| crystal | space group | method | result |
|---|---|---|---|
| Pt₂SrZn₂ | I4/mmm | r2SCAN | nearest neighbours (Pt–Zn) 2.56 Å; nearest neighbours (Sr–Pt) 3.27 Å |
| In₂La₆Zn | P-62m | r2SCAN | nearest neighbours (La–Zn) 3.13 Å; nearest neighbours (La–In) 3.45 Å |
| ordered Ba₀.₂₅Ca₀.₇₅S | P6₃/mmc | r²SCAN+rVV10 | nearest neighbours (Ca–S) 2.86 Å; nearest neighbours (Ba–S) 3.11 Å |
| CaNi₆Sn₆ | Immm | r2SCAN | nearest neighbours (Ni–Sn) 2.63 Å; nearest neighbours (Ca–Sn) 2.89 Å |
| C₂₀H₂₈Na₂O₂₆Zn | C2/m | r²SCAN+rVV10 | nearest neighbours (H–O) 0.97 Å; nearest neighbours (H–C) 1.08 Å; nearest neighbours (C–O) 1.22 Å; nearest neighbours (C–C) 1.39 Å; nearest neighbours (Zn–O) 2.05 Å; nearest neighbours (Na–O) 2.28 Å |
| ordered Na₁.₅Li₀.₅NpSe₃ | C2/m | r²SCAN+rVV10 | nearest neighbours (Np–Se) 2.82 Å; nearest neighbours (Li–Se) 2.89 Å; nearest neighbours (Na–Se) 2.96 Å |
| In₅Pt | I4/mcm | r2SCAN | nearest neighbours (Pt–In) 2.76 Å |
| Ni₄Rh₂Y | I4/mmm | r2SCAN | nearest neighbours (Ni–Ni) 2.37 Å; nearest neighbours (Rh–Rh) 2.51 Å; nearest neighbours (Y–Ni) 2.69 Å |